DFT results

Compound & Symmetry & System & Theory & Adsorption energy of intact CO2 (RPBE) [eV] \\
\hline
Au2 Cu6 Pd4 Y1 & Immm, #71 & (001) surface plane & RPBE & -0.54 \\
Ba2 In2 Pd3 Pt1 Tl2 & Pm, #6 & (11-2) surface plane & RPBE & -0.39 \\